First-principles data

With PBEsol ΔSCF on HSE06 geometries, we obtain for a Zr atom (bonded to 6 O at 2.13 to 2.74 Å; 1.7 Å from the defect's centre; 3.8 Å into the orthorhombic Hf0.5Zr0.5O2 from the interface) at an O vacancy (charge -2; 3.0 Å into the orthorhombic Hf0.5Zr0.5O2 from the interface) in a stack of orthorhombic-phase (100) Hf₀.₅Zr₀.₅O₂ on top of a-SiO₂ (remark: atoms' shifts narrowly missed their lab check; one small model of the interface; the alloy is an ordered stand-in) a Zr 3d BE shift vs. the same atom without the defect of -2.01 eV, a Zr 3d core-level shift in the initial-state approximation, with respect to the same atom in the absence of the defect of -1.03 eV and a final-state term of ΔEB(Zr 3d) relative to the same atom in the defect-free model of -0.98 eV.
With PBEsol ΔSCF on r2SCAN geometries, we obtain for a vacancy of O next to a vacancy of Zr in ZrSiO4 [I41/amd] (charge 0, atom: Zr with 7 O at 1.97 to 2.24 Å, 3.7 Å from the defect) (remark: such values missed their lab check, which had only other elements) a binding-energy shift of the Zr 3d photoemission peak from its position in the defect-free material of -0.27 eV.
Calculations on Zr on Y's site next to interstitial O in cubic Y2O3 [Ia-3] (charge -1, on the Y site with 6 O at 2.25 to 2.33 Å, atom: Zr with 7 O at 2.06 to 2.48 Å, part of the defect) with PBEsol ΔSCF on r2SCAN geometries (remark: such values missed their lab check, which had only other elements) yield a ΔEB(Zr 3d) relative to Zr_Y (q = +1) of -0.58 eV.
Calculations on a Zr atom (bonded to 6 O at 2.01 to 2.24 Å; 2.4 Å from the defect's centre; 1.5 Å into the orthorhombic Hf0.5Zr0.5O2 from the interface) at an O vacancy (charge +2; at the interface) in a stack of orthorhombic-phase (100) Hf₀.₅Zr₀.₅O₂ on top of a-Al₂O₃ with HSE06 ΔSCF (remark: atoms' shifts narrowly missed their lab check; one small model of the interface; the alloy is an ordered stand-in) yield a Zr 3d core-level shift from the average line within undefected orthorhombic-phase Hf₀.₅Zr₀.₅O₂ of 0.26 eV.
Calculations on La on Al's site next to Zr on Al's site in α-Al2O3 [R-3c] (charge +1, atom: Zr with 6 O at 2.01 to 2.09 Å, part of the defect) with HSE06 ΔSCF on r2SCAN geometries (remark: such values missed their lab check, which had only other elements) yield a ΔEB(Zr 3d) relative to Zr_Al (q = +1) of -0.32 eV.
With HSE06 ΔSCF on r2SCAN geometries, we obtain for F_{O}-Y_{Zr} in ordered Hf₀.₅Zr₀.₅O₂ [No. 7] (polar orthorhombic phase, Hf and Zr in alternate (001) planes, charge -2, on the O site with 2 Zr at 2.04 to 2.16 Å and 1 Hf at 2.13 Å, atom: Zr with 6 O at 2.10 to 2.42 Å and 1 F at 2.32 Å, 2.3 Å from the defect) (remark: such values missed their lab check, which had only other elements) a binding-energy shift of the Zr 3d photoemission peak from its position in the defect-free material of -2.45 eV.
Calculations on F_{O}-La_{Zr} in baddeleyite (zirconia) (charge 0, on the O site with 3 Zr at 2.05 to 2.16 Å, atom: Zr with 6 O at 2.06 to 2.18 Å and 1 F at 2.19 Å, 2.2 Å from the defect) with r2SCAN ΔSCF (remark: such values missed their lab check, which had only other elements) yield a binding-energy shift of the Zr 3d photoemission peak from its position in the defect-free material of 0.30 eV, an initial-state Zr 3d binding-energy shift with respect to the pristine crystal of 0.27 eV and a final-state contribution to the Zr 3d core-level shift relative to the perfect crystal of 0.03 eV.
Calculations on a Zr atom (bonded to 5 O at 2.02 to 2.13 Å; 3.6 Å from the defect's centre; 0.8 Å into the amorphous ZrO2 from the interface) at an O vacancy (charge 0; 4.1 Å into the amorphous ZrO2 from the interface) in a stack of amorphous ZrO₂/amorphous Al₂O₃ heterostructure with PBEsol ΔSCF on HSE06 geometries (remark: atoms' shifts narrowly missed their lab check; one small model of the interface; includes a wider rearrangement of the stack) yield a Zr 3d BE shift vs. the same atom without the defect of -0.43 eV, a Zr 3d core-level shift in the initial-state approximation, with respect to the same atom in the absence of the defect of 0.30 eV and a final-state term of ΔEB(Zr 3d) relative to the same atom in the defect-free model of -0.73 eV.
Calculations on Zr_{Al}-Zr_{Al} in wurtzite aluminum nitride [No. 186] (charge -2, atom: Zr with 5 N at 2.10 to 2.64 Å, part of the defect) with r2SCAN ΔSCF (remark: such values missed their lab check, which had only other elements; less sure, as charge may have moved towards the hole) yield a ΔEB(Zr 3d) relative to Zr_Al (q = +1) of -4.91 eV and a final-state contribution to the Zr 3d core-level shift relative to Zr on the Al site in charge state +1 of -0.92 eV.